Calculated properties

- underdense amorphous InGaZnO4 of density 4.75 g/cm³, Ga atom (bonded to 4 O; 3.47 Å from the defect) at interstitial H (charge +1; as a hydroxyl; nearest metals Zn at 2.4 Å, Ga at 2.5 Å, Ga at 2.6 Å, In at 2.8 Å and In at 3.0 Å): LAK on r2SCAN geometries (remark: such values missed their lab check; a learned potential made the glass; includes a lasting rearrangement of the glass) ⁷¹Ga quadrupole coupling constant (C_Q) 14.4 MHz